Computed values

PET-OMat-S (machine-learned potential) predicts that FePtPd2Ni4 intermetallic (P4mm) has an elastic stiffness constant C44 of 104.5 GPa, a Poisson's ratio (Hill) of 0.305, a longitudinal sound velocity vl (polycrystalline) of 4.897 km/s, an aggregate shear-wave velocity VS of 2.595 km/s and a θD^el of 369.5 K.
r2SCAN meta-GGA predicts that Pd (Fm-3m) has an elastic stiffness constant C44 of 62.74 GPa. When Pd (Fm-3m) is measured, the C44 is 71.7 GPa (fcc, 298 K).
PET-OMat-S+D3(BJ) (machine-learned potential) gives scandium indium aluminum nitride (Sc2In2AlN5) (R3m) an elastic stiffness constant C44 of 112.3 GPa, a Poisson's ratio (Hill) of 0.241, a longitudinal sound velocity vl (polycrystalline) of 7.632 km/s, an aggregate shear-wave velocity VS of 4.459 km/s and a θD^el of 657.6 K.
PET-OMat-S (machine-learned potential) predicts that Pt4Au3 intermetallic (R3m) has an elastic stiffness constant C44 of 19.24 GPa.
MACE-MPA-0 (machine-learned potential) predicts that 2H-AlN has an elastic stiffness constant C44 of 101.4 GPa, a Poisson's ratio (Hill) of 0.246, an empirically estimated Vickers hardness of 16.23 GPa, a longitudinal sound velocity vl (polycrystalline) of 10.00 km/s, an aggregate shear-wave velocity VS of 5.806 km/s and a θD^el of 871.1 K. In the lab, it shows a C44 of 118 GPa (hexagonal, single crystal, 298 K), a Poisson's ratio of 0.25 (ceramic, hot-pressed), a Knoop hardness of 1200 kgf/mm² (wurtzite, 300 K), a longitudinal speed of sound of 10.79 km/s (ceramic, average over several tests, plate impact tests), a transverse speed of sound of 6333 m/s (wurtzite) and a Debye temperature of 950 K (wurtzite, 0 K, calorimetric).
EAM (force field) predicts that Cu3Au5 intermetallic (I4/mmm) has an elastic stiffness constant C44 of 68.13 GPa, a Poisson's ratio (Hill) of 0.404, a longitudinal sound velocity vl (polycrystalline) of 4.034 km/s, an aggregate shear-wave velocity VS of 1.623 km/s and a θD^el of 223.7 K.
EAM (force field) predicts that Cu2PtNi intermetallic (R3m) has an elastic stiffness constant C44 of 43.47 GPa, a Poisson's ratio (Hill) of 0.349, a longitudinal sound velocity vl (polycrystalline) of 3.981 km/s, an aggregate shear-wave velocity VS of 1.918 km/s and a θD^el of 278.9 K.
MACE-MPA-0 (machine-learned potential) predicts that SiGe (P-6m2) has an elastic stiffness constant C44 of 40.84 GPa, a Poisson's ratio (Hill) of 0.248, an empirically estimated Vickers hardness of 7.227 GPa, a longitudinal sound velocity vl (polycrystalline) of 6.118 km/s, an aggregate shear-wave velocity VS of 3.542 km/s and a θD^el of 418.2 K.